r2SCAN meta-GGA predicts that HoHP$_{4}$O$_{12}$ (P2$_{1}$/c) has a hole mass (at 5° from c) of 31 m_e and a hole mass (along b) of 49 m_e.
r2SCAN meta-GGA predicts that NaAgSe (Pnma) has a hole mass (along b) of 0.22 m_e, a hole mass (along c) of 1.6 m_e and a hole mass (along a) of 3.8 m_e.
r²SCAN+U gives Ba$_{2}$NdMoO$_{6}$ (C2/m) a hole mass (along b) of 3.3 m_e, a hole mass (normal to the ab plane) of 3.4 m_e and a hole mass (along a) of 39 m_e.
r2SCAN meta-GGA predicts that Li$_{4}$RhO$_{4}$ (P$\bar{1}$) has a hole mass (at 26° from [10−1]) of 2.2 m_e and a hole mass (at 12° from [101]) of 4.6 m_e.